Computed values

| Compound | Space group | System | Theory | Result |
|---|---|---|---|---|
| HfV | Pm-3m, cubic | parallel spin configuration | PBEsol | lattice parameter a 3.261 Å; mass per unit volume 10.99 g/cc; mean nearest-neighbour (NN) spacing 2.824 Å |
| Ta<sub>6</sub>W<sub>5</sub>Nb | Immm, orthorhombic | - | r2SCAN | lattice parameter a 4.582 Å; b-axis lattice constant 6.473 Å; lattice parameter c 13.74 Å; mass per unit volume 17.10 g/cc; mean nearest-neighbour (NN) spacing 2.791 Å; d<sub>min</sub>(Nb–first shell) 2.817 Å |